First-principles data

HSE06 hybrid DFT gives AcCuHSb (P3m1) a calculated least direct gap of 1.71 eV, a calculated band gap with spin-orbit coupling of 0.66 eV and a calculated least direct gap with spin-orbit coupling of 1.49 eV.